Relaxed structures from a DFT study of the gas-phase ligand exchange MoH2(O)Cl2 + BH3 → MoH3(O)Cl + BH2Cl

They can include metastable forms and fragments. Learned potentials proposed many of the starting structures.

The reactants' complex (1 B, 2 Cl, 5 H, 1 Mo and 1 O atoms, singlet), relaxed in ωB97X-D3(BJ):
10
pbc="F F F"
Mo -0.697 0.203 -0.266
Cl -0.814 2.425 0.337
Cl -2.798 0.067 0.745
H 0.481 -1.163 -0.218
H -1.029 -1.31 0.333
O -1.025 -0.05 -1.848
B 1.374 -0.234 0.171
H 2.445 -0.74 0.219
H 0.878 0.146 1.233
H 1.187 0.657 -0.706
